Simulation summary

At the r²SCAN level, CaPd<sub>3</sub>S<sub>4</sub> (#223) shows a palladium 4d occupation number per atom of 8.9, an occupied Pd 4d band center relative to the Fermi level of -2.56 eV, a sulfur 3p occupation number per atom of 4.7 and an occupied S 3p band center relative to the Fermi level of -3.13 eV.

At the r²SCAN level, BaCa<sub>2</sub>LaIr (#123) shows an iridium 5d occupation number per atom of 8.4 and an occupied Ir 5d band center relative to the Fermi level of -2.24 eV.

According to r²SCAN, La<sub>2</sub>Rh<sub>3</sub>PdSb<sub>4</sub> (#115) has a lanthanum 5d occupation number per atom of 2.1, an occupied La 5d band center relative to the Fermi level of -2.41 eV, a lanthanum 4f occupation number per atom of 0.2, an occupied La 4f band center relative to the Fermi level of -1.72 eV, a rhodium 4d occupation number per atom of 8.5 and an occupied Rh 4d band center relative to the Fermi level of -2.63 eV.

At the r²SCAN level, Sr2Ag7In12 (P-6) shows a silver 4d occupation number per atom of 9.8, an occupied Ag 4d band center relative to the Fermi level of -5.36 eV, an indium 5s occupation number per atom of 1.3, an occupied In 5s band center relative to the Fermi level of -5.35 eV, an indium 5p occupation number per atom of 2.2 and an occupied In 5p band center relative to the Fermi level of -3.10 eV.